DFT results

We ran DFT-r2SCAN on the (Al_Si + N_O) complex in α-quartz SiO₂ in No. 154 (in its lowest form at each charge) (remark: the pair may not be bound; the supercell may bias an open shell's anisotropy; not checked against measurements) and found that its biaxial strain coefficient of the formation energy ((001) plane, tensile strain positive) in charge state -1, Fermi energy at the valence-band maximum is -61 meV/%, its strain derivative of the defect formation energy for uniaxial stress along [100] (tensile strain positive), charge state -1, E_F at the VBM, minimum over defect orientations is -44 meV/% and its formation energy change per unit tensile strain under [100] uniaxial stress, highest value over orientations, q = -1, E_F at the valence band maximum is -8 meV/%.

We ran r²SCAN+rVV10 on the reaction Zr(NMe2)3* + F* + HNMe2(g) → Zr(NMe2)4* + HF(g) at the added Zr atom (originally bonded to 6 F) on β-ZrF₄(100) carrying one extra ZrF₄ formula unit (1.54 nm² cell) (remark: not checked against measurements; a state may be metastable) and found that its ligand uptake energy (negative = exothermic) is 1.72 eV.

We ran ωB97M-V//r²SCAN+rVV10 on the reaction Al* + 3 F* + 2 CH3SH(g) → Al vacancy + AlF(SCH3)2(g) + 2 HF(g) at a top Al atom (originally bonded to 3 F and 3 O) on surface-fluorinated α-Al₂O₃(0001), 10.2 F nm⁻² (in a rebuilt form of the surface, 1.37 nm² cell) (remark: r2SCAN+rVV10 missed its lab check on which materials etch; the surface has many rebuilt forms, and lower ones may exist) and found that its ΔE_rxn per atom removed (overall reaction) is 6.17 eV.

We ran HSE06 on r²SCAN geometries on BP (F-43m) at 6.25% Ge occupancy of the B site (2.7×10²¹ Ge atoms per cm³) (periodic array of neutral dopants, at the undoped r2SCAN lattice, no spin-orbit coupling) (remark: not checked against measurements) and found that its shift of the valence band maximum on doping, referenced to the host atomic cores is -0.047 eV, its spectral weight P_Km(k) of the valence band edge state is 97 %, its proportion of the VBM wavefunction residing on Ge is 4.2 %, its E_C(doped) − E_C(undoped) with the host cores aligned is -0.296 eV, its band-unfolding weight of the CBM state is 92 % and its Ge share of the CB edge is 8.9 %.